[DFT-PBEsol] α-cristobalite SiO2(101) surface with 4.9 single silanol groups per nm², band of the Hf-Cl stretch of Cl bonded to Hf (one mode per cell) at the reacting site after the step O-HfCl3* + NH3 → O-HfCl2(NH2)* + HCl (earlier: HfCl4 binds at O-H and loses Cl as HCl), 1.6 nm² supercell (remark: such values missed their lab check in r2SCAN+rVV10; the product may have lower forms; less sure, as it couples to atoms that were held): harm. freq. = 371 1/cm
[PBEsol at r²SCAN's lattice] wurtzite GaN (P63mc), Si on N's site, charge -1, C3v symmetry, local vibrational mode: the highest of 2, 2-fold degenerate, in a phonon gap (remark: its lab check passed, but had no case like this): harm. freq. = 504 1/cm
[ωB97X-D3(BJ)] gaseous WF2⁻, quartet, anion of: tungsten difluoride (remark: a ground state's spin is unsure): ω_harm (mode 1 of 4, numbered by increasing wavenumber) = 42 1/cm, ω_harm (mode 2 of 4, numbered by increasing wavenumber) = 114 1/cm, ω_harm (mode 3 of 4, numbered by increasing wavenumber) = 546 1/cm, ω_harm (mode 4 of 4, numbered by increasing wavenumber) = 580 1/cm
[r²SCAN+rVV10] Ge(100)-(2×1), with one OH and one H on each dimer, and every OH on the same side of the row, band of the rock of CH3 bonded to C (mixed with the rock of CH2 bonded to C and N; the 3rd highest in wavenumber of 3 such; one mode per cell) at the reacting site after the step O-H* + Hf(NEtMe)4 → O-Hf(NEtMe)3* + HNEtMe, 1.3 nm² cell (remark: the product may have lower forms): harm. freq. = 818 1/cm, ω_harm (D in place of H) = 599 1/cm
[PBEsol at r²SCAN's lattice] zinc-blende SiGe, (P_Si + H_i) complex, an ordered alloy, charge 0, C3v symmetry, local vibrational mode: the 2nd highest of 2, a bend or wag of H across its bond to P, 2-fold degenerate (remark: may depend on the cell's size and k-points): harm. freq. = 808 1/cm
[rev-vdW-DF2] bare Mo(110), band of the up-and-down vibration of H bonded to three Mo (mixed with the in-plane vibration of H bonded to three Mo; one mode per cell) at the reacting site after the step EtSH → SEt* + H* (EtSH dissociates at a bond to H), 1.1 nm² cell (remark: such values missed their lab check in r2SCAN+rVV10; the product may have lower forms): harm. freq. = 1224 1/cm
[DFT-PBEsol] otherwise unpassivated Si(001)-2×1 surface, band of the Ge-H stretch of GeH bonded to three Si (one mode per cell) at the reacting site before the step H* + H* → H2(g) (at the two atoms of one dimer (Si-H and Ge-H)), 2.4 nm² supercell: harm. freq. = 2009 1/cm
[DFT-PBEsol] adsorbate-free β-Si3N4(0001) surface, band of the antisymmetric Si-N stretch of N bonded to Hf and two Si (3 modes per cell) at the reacting site after the step HfCl4 → HfCl3* + Cl*, 1.5 nm² supercell (remark: such values missed their lab check in r2SCAN+rVV10; the product may have lower forms): mean harmonic wavenumber weighted by IR intensity = 939 1/cm
[ωB97X-D3(BJ)] gaseous H2CS⁺, doublet, cation of: thioformaldehyde: ω_harm (mode 1 of 6, numbered by increasing wavenumber) = 778 1/cm, ω_harm (mode 2 of 6, numbered by increasing wavenumber) = 1031 1/cm, ω_harm (mode 3 of 6, numbered by increasing wavenumber) = 1103 1/cm, ω_harm (mode 4 of 6, numbered by increasing wavenumber) = 1392 1/cm, ω_harm (mode 5 of 6, numbered by increasing wavenumber) = 3064 1/cm, ω_harm (mode 6 of 6, numbered by increasing wavenumber) = 3167 1/cm
[r²SCAN+rVV10] clean Cu(111), gain peak (mostly the antisymmetric C-H stretch of CH2 bonded to C and S) in the infrared difference spectrum (after less before, reacting groups only, field normal to the surface, 20 cm-1 line width) of the step EtSH → SEt* + H* (EtSH dissociates at a bond to H), 0.9 nm² supercell (remark: such values missed their lab check in r2SCAN+rVV10; the product may have lower forms): harm. freq. = 3076 1/cm
[ωB97X-D3(BJ)] gaseous S(O)H, name: hydridooxosulfur: ω_harm (mode 1 of 3, numbered by increasing wavenumber) = 1052 1/cm, ω_harm (mode 2 of 3, numbered by increasing wavenumber) = 1128 1/cm, ω_harm (mode 3 of 3, numbered by increasing wavenumber) = 2516 1/cm
[RPBE at r²SCAN's lattice] theta-Al2O3 (C2/m), N on O's site next to a vacancy of Al, charge +3, at a 3-fold site of O, Cs symmetry, local vibrational mode: the 2nd highest of 2 (remark: its lab check passed, but had no case like this): harm. freq. = 1015 1/cm